{"compound": "tetragonal BiPb", "space_group": "P4/mmm", "system": "(110) facet, 10.0 Å film", "method": "r2SCAN+SOC", "surface formation energy [J/m2]": 0.30}